{"compound": "gaseous Co(iPr-dad)2", "system": "10 Pa in 100 Pa of N2, iPr-dad: 1,4-diisopropyl-1,4-diazabutadiene", "method": "unimolecular rate theory on PBE0-D3(BJ)", "remark": "the same calculation in ωB97M-V missed its lab check on main-group rates; faster routes may be missing", "log10 of an upper bound on the total one-step unimolecular decomposition rate in s⁻¹ at 100 °C": -10.2, "log10 of an upper bound on the total one-step unimolecular decomposition rate in s⁻¹ at 200 °C": -3.8, "log10 of an upper bound on the total one-step unimolecular decomposition rate in s⁻¹ at 300 °C": 0.3, "log10 of an upper bound on the total one-step unimolecular decomposition rate in s⁻¹ at 400 °C": 3.2, "temperature for an upper-limit total one-step unimolecular decomposition rate of 0.01 s⁻¹ [°C]": 240}
{"compound": "gaseous CH3CHCO", "system": "10 Pa in 100 Pa N2", "method": "unimolecular rate theory on r2SCAN-D4//PBE0-D3(BJ)", "remark": "the same calculation in ωB97M-V missed its lab check on main-group rates; faster routes may be missing; the fastest channel needs a change of spin, so may be far slower", "log10 of an upper bound on the total one-step unimolecular decomposition rate in s⁻¹ at 100 °C": -26.1, "log10 of an upper bound on the total one-step unimolecular decomposition rate in s⁻¹ at 200 °C": -17.1, "log10 of an upper bound on the total one-step unimolecular decomposition rate in s⁻¹ at 300 °C": -11.4, "log10 of an upper bound on the total one-step unimolecular decomposition rate in s⁻¹ at 400 °C": -7.5, "temperature for an upper-limit total one-step unimolecular decomposition rate of 0.01 s⁻¹ [°C]": 630}
{"compound": "gaseous Al(CH3)ClI", "system": "10 Pa in 100 Pa N2", "method": "unimolecular rate theory on PBE0-D3(BJ)", "remark": "the same calculation in ωB97M-V missed its lab check on main-group rates", "log10 of an upper bound on the total one-step unimolecular decomposition rate in s⁻¹ at 100 °C": -28.3, "log10 of an upper bound on the total one-step unimolecular decomposition rate in s⁻¹ at 200 °C": -18.7, "log10 of an upper bound on the total one-step unimolecular decomposition rate in s⁻¹ at 300 °C": -12.6, "log10 of an upper bound on the total one-step unimolecular decomposition rate in s⁻¹ at 400 °C": -8.4, "temperature for an upper-limit total one-step unimolecular decomposition rate of 0.01 s⁻¹ [°C]": 670}
{"compound": "gaseous CH3CCN(CH3)CH3", "system": "10 Pa in 100 Pa N2", "method": "unimolecular rate theory on PBE0-D3(BJ)", "remark": "the same calculation in ωB97M-V missed its lab check on main-group rates; faster routes may be missing", "log10 of an upper bound on the total one-step unimolecular decomposition rate in s⁻¹ at 100 °C": -17.0, "log10 of an upper bound on the total one-step unimolecular decomposition rate in s⁻¹ at 200 °C": -9.3, "log10 of an upper bound on the total one-step unimolecular decomposition rate in s⁻¹ at 300 °C": -4.4, "log10 of an upper bound on the total one-step unimolecular decomposition rate in s⁻¹ at 400 °C": -0.9, "temperature for an upper-limit total one-step unimolecular decomposition rate of 0.01 s⁻¹ [°C]": 365}
{"compound": "gaseous Mo(CH2CHCH2)Cp(CO)2", "system": "10 Pa in 100 Pa N2", "method": "unimolecular rate theory on CCSD(T)//PBE0-D3(BJ)", "remark": "the same calculation in ωB97M-V missed its lab check on main-group rates; a ground state's spin is unsure", "log10 of an upper bound on the total one-step unimolecular decomposition rate in s⁻¹ at 100 °C": -9.3, "log10 of an upper bound on the total one-step unimolecular decomposition rate in s⁻¹ at 200 °C": -3.4, "log10 of an upper bound on the total one-step unimolecular decomposition rate in s⁻¹ at 300 °C": 0.4, "log10 of an upper bound on the total one-step unimolecular decomposition rate in s⁻¹ at 400 °C": 3.1, "temperature for an upper-limit total one-step unimolecular decomposition rate of 0.01 s⁻¹ [°C]": 230}
{"compound": "gaseous cyclo[CHCHCHCHCHCHCHCH]", "system": "10 Pa in 100 Pa N2", "method": "unimolecular rate theory on ωB97M(2)//PBE0-D3(BJ)", "remark": "the same calculation in ωB97M-V missed its lab check on main-group rates; faster routes may be missing", "log10 of an upper bound on the total one-step unimolecular decomposition rate in s⁻¹ at 100 °C": -40.1, "log10 of an upper bound on the total one-step unimolecular decomposition rate in s⁻¹ at 200 °C": -27.9, "log10 of an upper bound on the total one-step unimolecular decomposition rate in s⁻¹ at 300 °C": -19.9, "log10 of an upper bound on the total one-step unimolecular decomposition rate in s⁻¹ at 400 °C": -14.3}
{"compound": "gaseous Rh(C2H4)2(acac)", "system": "10 Pa in 100 Pa of N2, acac: acetylacetonate", "method": "unimolecular rate theory on CCSD(T)//PBE0-D3(BJ)", "remark": "the same calculation in ωB97M-V missed its lab check on main-group rates", "log10 of an upper bound on the total one-step unimolecular decomposition rate in s⁻¹ at 100 °C": -6.5, "log10 of an upper bound on the total one-step unimolecular decomposition rate in s⁻¹ at 200 °C": -1.0, "log10 of an upper bound on the total one-step unimolecular decomposition rate in s⁻¹ at 300 °C": 2.5, "log10 of an upper bound on the total one-step unimolecular decomposition rate in s⁻¹ at 400 °C": 4.9, "temperature for an upper-limit total one-step unimolecular decomposition rate of 0.01 s⁻¹ [°C]": 180}
{"compound": "gaseous Al(EtCp)(CH3)2", "system": "10 Pa in 100 Pa of N2", "method": "unimolecular rate theory on PBE0-D3(BJ)", "remark": "the same calculation in ωB97M-V missed its lab check on main-group rates", "log10 of an upper bound on the total one-step unimolecular decomposition rate in s⁻¹ at 100 °C": -10.5, "log10 of an upper bound on the total one-step unimolecular decomposition rate in s⁻¹ at 200 °C": -5.5, "log10 of an upper bound on the total one-step unimolecular decomposition rate in s⁻¹ at 300 °C": -2.1, "log10 of an upper bound on the total one-step unimolecular decomposition rate in s⁻¹ at 400 °C": 0.2, "temperature for an upper-limit total one-step unimolecular decomposition rate of 0.01 s⁻¹ [°C]": 305}
{"compound": "gaseous WI3", "system": "10 Pa in 100 Pa N2", "method": "unimolecular rate theory on CCSD(T)//PBE0-D3(BJ)", "remark": "the same calculation in ωB97M-V missed its lab check on main-group rates", "log10 of an upper bound on the total one-step unimolecular decomposition rate in s⁻¹ at 100 °C": -26.8, "log10 of an upper bound on the total one-step unimolecular decomposition rate in s⁻¹ at 200 °C": -18.6, "log10 of an upper bound on the total one-step unimolecular decomposition rate in s⁻¹ at 300 °C": -13.3, "log10 of an upper bound on the total one-step unimolecular decomposition rate in s⁻¹ at 400 °C": -9.7}
{"compound": "gaseous Ir(EtCp)(chd)", "system": "10 Pa in 100 Pa of N2, chd: 1,3-cyclohexadiene", "method": "unimolecular rate theory on PBE0-D3(BJ)", "remark": "the same calculation in ωB97M-V missed its lab check on main-group rates; faster routes may be missing", "log10 of an upper bound on the total one-step unimolecular decomposition rate in s⁻¹ at 100 °C": -26.8, "log10 of an upper bound on the total one-step unimolecular decomposition rate in s⁻¹ at 200 °C": -17.1, "log10 of an upper bound on the total one-step unimolecular decomposition rate in s⁻¹ at 300 °C": -10.7, "log10 of an upper bound on the total one-step unimolecular decomposition rate in s⁻¹ at 400 °C": -6.2, "temperature for an upper-limit total one-step unimolecular decomposition rate of 0.01 s⁻¹ [°C]": 530}
{"compound": "gaseous Al(CH3)ClF", "system": "10 Pa in 100 Pa N2", "method": "unimolecular rate theory on CCSD(T)//PBE0-D3(BJ)", "remark": "the same calculation in ωB97M-V missed its lab check on main-group rates", "log10 of an upper bound on the total one-step unimolecular decomposition rate in s⁻¹ at 100 °C": -31.4, "log10 of an upper bound on the total one-step unimolecular decomposition rate in s⁻¹ at 200 °C": -21.1, "log10 of an upper bound on the total one-step unimolecular decomposition rate in s⁻¹ at 300 °C": -14.5, "log10 of an upper bound on the total one-step unimolecular decomposition rate in s⁻¹ at 400 °C": -10.1, "temperature for an upper-limit total one-step unimolecular decomposition rate of 0.01 s⁻¹ [°C]": 740}
{"compound": "gaseous SiI3CH2CHCH2", "system": "10 Pa in 100 Pa of N2", "method": "unimolecular rate theory on PBE0-D3(BJ)", "remark": "the same calculation in ωB97M-V missed its lab check on main-group rates; faster routes may be missing", "log10 of an upper bound on the total one-step unimolecular decomposition rate in s⁻¹ at 100 °C": -18.7, "log10 of an upper bound on the total one-step unimolecular decomposition rate in s⁻¹ at 200 °C": -10.7, "log10 of an upper bound on the total one-step unimolecular decomposition rate in s⁻¹ at 300 °C": -5.4, "log10 of an upper bound on the total one-step unimolecular decomposition rate in s⁻¹ at 400 °C": -1.8, "temperature for an upper-limit total one-step unimolecular decomposition rate of 0.01 s⁻¹ [°C]": 395}
{"compound": "gaseous MoF3", "system": "10 Pa in 100 Pa N2", "method": "unimolecular rate theory on CCSD(T)//PBE0-D3(BJ)", "remark": "the same calculation in ωB97M-V missed its lab check on main-group rates", "log10 of an upper bound on the total one-step unimolecular decomposition rate in s⁻¹ at 100 °C": -58.2, "log10 of an upper bound on the total one-step unimolecular decomposition rate in s⁻¹ at 200 °C": -43.2, "log10 of an upper bound on the total one-step unimolecular decomposition rate in s⁻¹ at 300 °C": -33.4, "log10 of an upper bound on the total one-step unimolecular decomposition rate in s⁻¹ at 400 °C": -26.6}
{"compound": "gaseous BH2N(C(CH3)(NCH(CH3)2))(CH(CH3)2)", "system": "10 Pa in 100 Pa N2", "method": "unimolecular rate theory on ωB97M-V//PBE0-D3(BJ)", "remark": "this method missed its lab check on main-group rates; faster routes may be missing", "log10 of an upper bound on the total one-step unimolecular decomposition rate in s⁻¹ at 100 °C": -14.6, "log10 of an upper bound on the total one-step unimolecular decomposition rate in s⁻¹ at 200 °C": -7.6, "log10 of an upper bound on the total one-step unimolecular decomposition rate in s⁻¹ at 300 °C": -3.0, "log10 of an upper bound on the total one-step unimolecular decomposition rate in s⁻¹ at 400 °C": 0.2, "temperature for an upper-limit total one-step unimolecular decomposition rate of 0.01 s⁻¹ [°C]": 330}
{"compound": "gaseous Rh(acac)(cod)", "system": "10 Pa in 100 Pa of N2, acac: acetylacetonate, cod: 1,5-cyclooctadiene", "method": "unimolecular rate theory on r2SCAN-D4//PBE0-D3(BJ)", "remark": "the same calculation in ωB97M-V missed its lab check on main-group rates; faster routes may be missing", "log10 of an upper bound on the total one-step unimolecular decomposition rate in s⁻¹ at 100 °C": -21.0, "log10 of an upper bound on the total one-step unimolecular decomposition rate in s⁻¹ at 200 °C": -12.0, "log10 of an upper bound on the total one-step unimolecular decomposition rate in s⁻¹ at 300 °C": -6.1, "log10 of an upper bound on the total one-step unimolecular decomposition rate in s⁻¹ at 400 °C": -1.9, "temperature for an upper-limit total one-step unimolecular decomposition rate of 0.01 s⁻¹ [°C]": 400}
{"compound": "gaseous CH2ICHO", "system": "10 Pa in 100 Pa N2", "method": "unimolecular rate theory on PBE0-D3(BJ)", "remark": "the same calculation in ωB97M-V missed its lab check on main-group rates; faster routes may be missing", "log10 of an upper bound on the total one-step unimolecular decomposition rate in s⁻¹ at 100 °C": -12.0, "log10 of an upper bound on the total one-step unimolecular decomposition rate in s⁻¹ at 200 °C": -6.6, "log10 of an upper bound on the total one-step unimolecular decomposition rate in s⁻¹ at 300 °C": -3.2, "log10 of an upper bound on the total one-step unimolecular decomposition rate in s⁻¹ at 400 °C": -0.9, "temperature for an upper-limit total one-step unimolecular decomposition rate of 0.01 s⁻¹ [°C]": 350}
{"compound": "gaseous MoI3", "system": "10 Pa in 100 Pa N2", "method": "unimolecular rate theory on r2SCAN-D4//PBE0-D3(BJ)", "remark": "the same calculation in ωB97M-V missed its lab check on main-group rates", "log10 of an upper bound on the total one-step unimolecular decomposition rate in s⁻¹ at 100 °C": -21.9, "log10 of an upper bound on the total one-step unimolecular decomposition rate in s⁻¹ at 200 °C": -14.8, "log10 of an upper bound on the total one-step unimolecular decomposition rate in s⁻¹ at 300 °C": -10.2, "log10 of an upper bound on the total one-step unimolecular decomposition rate in s⁻¹ at 400 °C": -7.1, "temperature for an upper-limit total one-step unimolecular decomposition rate of 0.01 s⁻¹ [°C]": 680}
{"compound": "gaseous MoCp(CO)2(NO)", "system": "10 Pa in 100 Pa N2", "method": "unimolecular rate theory on ωB97M-V//PBE0-D3(BJ)", "remark": "this method missed its lab check on main-group rates; a ground state's spin is unsure", "log10 of an upper bound on the total one-step unimolecular decomposition rate in s⁻¹ at 100 °C": -9.8, "log10 of an upper bound on the total one-step unimolecular decomposition rate in s⁻¹ at 200 °C": -3.8, "log10 of an upper bound on the total one-step unimolecular decomposition rate in s⁻¹ at 300 °C": 0.0, "log10 of an upper bound on the total one-step unimolecular decomposition rate in s⁻¹ at 400 °C": 2.7, "temperature for an upper-limit total one-step unimolecular decomposition rate of 0.01 s⁻¹ [°C]": 245}
{"compound": "gaseous Br2", "system": "10 Pa in 100 Pa N2", "method": "unimolecular rate theory on CCSD(T)//PBE0-D3(BJ)", "remark": "the same calculation in ωB97M-V missed its lab check on main-group rates", "log10 of an upper bound on the total one-step unimolecular decomposition rate in s⁻¹ at 100 °C": -17.7, "log10 of an upper bound on the total one-step unimolecular decomposition rate in s⁻¹ at 200 °C": -12.6, "log10 of an upper bound on the total one-step unimolecular decomposition rate in s⁻¹ at 300 °C": -9.2, "log10 of an upper bound on the total one-step unimolecular decomposition rate in s⁻¹ at 400 °C": -6.9, "temperature for an upper-limit total one-step unimolecular decomposition rate of 0.01 s⁻¹ [°C]": 780}
{"compound": "gaseous cyclo[CH(CH(CH3)2)CH2CH2CH(CH3)CH2CH2]", "system": "10 Pa in 100 Pa N2", "method": "unimolecular rate theory on PBE0-D3(BJ)", "remark": "the same calculation in ωB97M-V missed its lab check on main-group rates; faster routes may be missing", "log10 of an upper bound on the total one-step unimolecular decomposition rate in s⁻¹ at 100 °C": -24.0, "log10 of an upper bound on the total one-step unimolecular decomposition rate in s⁻¹ at 200 °C": -14.4, "log10 of an upper bound on the total one-step unimolecular decomposition rate in s⁻¹ at 300 °C": -8.1, "log10 of an upper bound on the total one-step unimolecular decomposition rate in s⁻¹ at 400 °C": -3.7, "temperature for an upper-limit total one-step unimolecular decomposition rate of 0.01 s⁻¹ [°C]": 450}
{"compound": "gaseous TaF5", "system": "10 Pa in 100 Pa N2", "method": "unimolecular rate theory on r2SCAN-D4//PBE0-D3(BJ)", "remark": "the same calculation in ωB97M-V missed its lab check on main-group rates; faster routes may be missing", "log10 of an upper bound on the total one-step unimolecular decomposition rate in s⁻¹ at 100 °C": -65.1, "log10 of an upper bound on the total one-step unimolecular decomposition rate in s⁻¹ at 200 °C": -46.8, "log10 of an upper bound on the total one-step unimolecular decomposition rate in s⁻¹ at 300 °C": -35.5, "log10 of an upper bound on the total one-step unimolecular decomposition rate in s⁻¹ at 400 °C": -27.6}
{"compound": "gaseous ZrBr3", "system": "10 Pa in 100 Pa of N2", "method": "unimolecular rate theory on PBE0-D3(BJ)", "remark": "the same calculation in ωB97M-V missed its lab check on main-group rates; a ground state's spin is unsure", "log10 of an upper bound on the total one-step unimolecular decomposition rate in s⁻¹ at 100 °C": -46.4, "log10 of an upper bound on the total one-step unimolecular decomposition rate in s⁻¹ at 200 °C": -33.9, "log10 of an upper bound on the total one-step unimolecular decomposition rate in s⁻¹ at 300 °C": -25.8, "log10 of an upper bound on the total one-step unimolecular decomposition rate in s⁻¹ at 400 °C": -20.2}
{"compound": "gaseous Ru(EtCp)(dmpd)", "system": "10 Pa in 100 Pa of N2, dmpd: 2,4-dimethylpentadienyl", "method": "unimolecular rate theory on ωB97M(2)//PBE0-D3(BJ)", "remark": "the same calculation in ωB97M-V missed its lab check on main-group rates", "log10 of an upper bound on the total one-step unimolecular decomposition rate in s⁻¹ at 100 °C": -29.1, "log10 of an upper bound on the total one-step unimolecular decomposition rate in s⁻¹ at 200 °C": -18.8, "log10 of an upper bound on the total one-step unimolecular decomposition rate in s⁻¹ at 300 °C": -12.1, "log10 of an upper bound on the total one-step unimolecular decomposition rate in s⁻¹ at 400 °C": -7.4, "temperature for an upper-limit total one-step unimolecular decomposition rate of 0.01 s⁻¹ [°C]": 565}
{"compound": "gaseous ZrF4", "system": "10 Pa in 100 Pa N2", "method": "unimolecular rate theory on ωB97M(2)//PBE0-D3(BJ)", "remark": "the same calculation in ωB97M-V missed its lab check on main-group rates; faster routes may be missing", "log10 of an upper bound on the total one-step unimolecular decomposition rate in s⁻¹ at 100 °C": -74.3, "log10 of an upper bound on the total one-step unimolecular decomposition rate in s⁻¹ at 200 °C": -54.0, "log10 of an upper bound on the total one-step unimolecular decomposition rate in s⁻¹ at 300 °C": -41.6, "log10 of an upper bound on the total one-step unimolecular decomposition rate in s⁻¹ at 400 °C": -33.0}
{"compound": "gaseous MoOBr3", "system": "10 Pa in 100 Pa of N2", "method": "unimolecular rate theory on ωB97M-V//PBE0-D3(BJ)", "remark": "this method missed its lab check on main-group rates", "log10 of an upper bound on the total one-step unimolecular decomposition rate in s⁻¹ at 100 °C": -18.2, "log10 of an upper bound on the total one-step unimolecular decomposition rate in s⁻¹ at 200 °C": -11.5, "log10 of an upper bound on the total one-step unimolecular decomposition rate in s⁻¹ at 300 °C": -7.2, "log10 of an upper bound on the total one-step unimolecular decomposition rate in s⁻¹ at 400 °C": -4.4, "temperature for an upper-limit total one-step unimolecular decomposition rate of 0.01 s⁻¹ [°C]": 515}
{"compound": "gaseous CH3CH(CH3)NCHCHO", "system": "10 Pa in 100 Pa N2", "method": "unimolecular rate theory on ωB97M(2)//PBE0-D3(BJ)", "remark": "the same calculation in ωB97M-V missed its lab check on main-group rates; faster routes may be missing", "log10 of an upper bound on the total one-step unimolecular decomposition rate in s⁻¹ at 100 °C": -23.3, "log10 of an upper bound on the total one-step unimolecular decomposition rate in s⁻¹ at 200 °C": -14.3, "log10 of an upper bound on the total one-step unimolecular decomposition rate in s⁻¹ at 300 °C": -8.4, "log10 of an upper bound on the total one-step unimolecular decomposition rate in s⁻¹ at 400 °C": -4.3, "temperature for an upper-limit total one-step unimolecular decomposition rate of 0.01 s⁻¹ [°C]": 475}
{"compound": "gaseous CH3N(CH3)CH2C(CH3)O", "system": "10 Pa in 100 Pa N2", "method": "unimolecular rate theory on ωB97M(2)//PBE0-D3(BJ)", "remark": "the same calculation in ωB97M-V missed its lab check on main-group rates; faster routes may be missing", "log10 of an upper bound on the total one-step unimolecular decomposition rate in s⁻¹ at 100 °C": -23.0, "log10 of an upper bound on the total one-step unimolecular decomposition rate in s⁻¹ at 200 °C": -13.8, "log10 of an upper bound on the total one-step unimolecular decomposition rate in s⁻¹ at 300 °C": -7.8, "log10 of an upper bound on the total one-step unimolecular decomposition rate in s⁻¹ at 400 °C": -3.6, "temperature for an upper-limit total one-step unimolecular decomposition rate of 0.01 s⁻¹ [°C]": 450}
{"compound": "gaseous ZnI2", "system": "10 Pa in 100 Pa N2", "method": "unimolecular rate theory on ωB97M-V//PBE0-D3(BJ)", "remark": "this method missed its lab check on main-group rates", "log10 of an upper bound on the total one-step unimolecular decomposition rate in s⁻¹ at 100 °C": -30.1, "log10 of an upper bound on the total one-step unimolecular decomposition rate in s⁻¹ at 200 °C": -21.5, "log10 of an upper bound on the total one-step unimolecular decomposition rate in s⁻¹ at 300 °C": -16.0, "log10 of an upper bound on the total one-step unimolecular decomposition rate in s⁻¹ at 400 °C": -12.2}
{"compound": "gaseous chd", "system": "10 Pa in 100 Pa of N2, chd: 1,3-cyclohexadiene", "method": "unimolecular rate theory on PBE0-D3(BJ)", "remark": "the same calculation in ωB97M-V missed its lab check on main-group rates; faster routes may be missing", "log10 of an upper bound on the total one-step unimolecular decomposition rate in s⁻¹ at 100 °C": -24.5, "log10 of an upper bound on the total one-step unimolecular decomposition rate in s⁻¹ at 200 °C": -15.8, "log10 of an upper bound on the total one-step unimolecular decomposition rate in s⁻¹ at 300 °C": -10.2, "log10 of an upper bound on the total one-step unimolecular decomposition rate in s⁻¹ at 400 °C": -6.2, "temperature for an upper-limit total one-step unimolecular decomposition rate of 0.01 s⁻¹ [°C]": 550}
{"compound": "gaseous HfCpCl3", "system": "10 Pa in 100 Pa of N2", "method": "unimolecular rate theory on PBE0-D3(BJ)", "remark": "the same calculation in ωB97M-V missed its lab check on main-group rates", "log10 of an upper bound on the total one-step unimolecular decomposition rate in s⁻¹ at 100 °C": -38.6, "log10 of an upper bound on the total one-step unimolecular decomposition rate in s⁻¹ at 200 °C": -26.1, "log10 of an upper bound on the total one-step unimolecular decomposition rate in s⁻¹ at 300 °C": -17.9, "log10 of an upper bound on the total one-step unimolecular decomposition rate in s⁻¹ at 400 °C": -12.3, "temperature for an upper-limit total one-step unimolecular decomposition rate of 0.01 s⁻¹ [°C]": 710}
{"compound": "gaseous HI", "system": "10 Pa in 100 Pa N2", "method": "unimolecular rate theory on ωB97M-V//PBE0-D3(BJ)", "remark": "this method missed its lab check on main-group rates", "log10 of an upper bound on the total one-step unimolecular decomposition rate in s⁻¹ at 100 °C": -32.4, "log10 of an upper bound on the total one-step unimolecular decomposition rate in s⁻¹ at 200 °C": -24.1, "log10 of an upper bound on the total one-step unimolecular decomposition rate in s⁻¹ at 300 °C": -18.8, "log10 of an upper bound on the total one-step unimolecular decomposition rate in s⁻¹ at 400 °C": -15.0}
{"compound": "gaseous AlBrCl2", "system": "10 Pa in 100 Pa N2", "method": "unimolecular rate theory on r2SCAN-D4//PBE0-D3(BJ)", "remark": "the same calculation in ωB97M-V missed its lab check on main-group rates", "log10 of an upper bound on the total one-step unimolecular decomposition rate in s⁻¹ at 100 °C": -42.4, "log10 of an upper bound on the total one-step unimolecular decomposition rate in s⁻¹ at 200 °C": -30.7, "log10 of an upper bound on the total one-step unimolecular decomposition rate in s⁻¹ at 300 °C": -23.2, "log10 of an upper bound on the total one-step unimolecular decomposition rate in s⁻¹ at 400 °C": -18.0}